We ran PBEsol on LiScAlBiO6 (R3) (+1.5% uniaxial strain along [1-100]) (remark: without LO-TO splitting) and found that its highest Γ-point phonon frequency is 665 cm⁻¹.